Simulation summary

| crystal | space group | method | number of electrons in occupied 4d states per Rh atom | occupied Rh 4d band centre relative to EF [eV] | number of electrons in occupied 6d states per U atom | number of electrons in occupied 5f states per U atom | occupied U 5f band centre relative to EF [eV] | number of electrons in occupied 3p states per S atom |
|---|---|---|---|---|---|---|---|---|
| URhS₃ | Pnma | r2SCAN | 8.0 | -3.03 | 2.3 | 3.0 | -1.05 | 4.4 |